NiMg(110) surface in No. 221, 8.5 Å thick
functional: LDA
γ_surf: 1.27 J m⁻²

PbZnSSe(10-10) surface in No. 186, 10.2 Å thick
functional: r2SCAN
γ_surf: 0.21 J m⁻²